Computed values

Formula	Space group	Case	Functional	Result
ordered Ga0.25Al0.75As	P-43m	+3% biaxial strain parallel to (001)	PBEsol	mean atomic volume 23.6 Å3/atom
Ga2Al2P3N	P3m1	-	SevenNet-0 (machine-learned potential)	elastic stiffness coefficient c44 32.72 GPa; Poisson's ratio (Hill) 0.338; empirically estimated Vickers hardness 4.853 GPa; longitudinal sound velocity vl (polycrystalline) 6.241 km/s; transverse wave speed cT in a polycrystalline solid 3.091 km/s; Debye temperature from elastic constants 390.3 K
WTi4	C2/m	lattice parameters set to WMo4 values	HSE06	calculated VBM–CBM gap 0.00 eV
ordered ZrMoAl0.75Ga0.25	Amm2	-2.4% biaxial strain parallel to (001)	HSE06	near-Fermi-level density of states (DOS, window half-width ≈ 0.4 eV) 0.414 states/eV per atom; direction-averaged in-plane stress σip (positive for tension) -7.414 GPa